TiS (space group F-43m) | DFT-PBE | volumetric mass density 3.259 g/cc | average nearest-neighbor distance ⟨dNN⟩ 2.365 Å | lattice parameter a 5.461 Å | shortest Ti nearest-neighbor distance 2.365 Å [experiment: TiS (P63/mmc): density = 4.57 g/cm³ (x-ray)]
CrB-type YSi (space group Cmcm), +2.4% equibiaxial strain in (100) | MACE-MPA-0 (machine-learned potential) | mean atomic volume 22.5 Å^3/atom